Calculated properties

F4MnZn in P21/c, #14
functional: HSE06
remark: not the ground state
max. atomic spin moment m_s: 4.659 μB

P2Ru2Sm in I4/mmm, #139
functional: HSE06
max. atomic spin moment m_s: 5.724 μB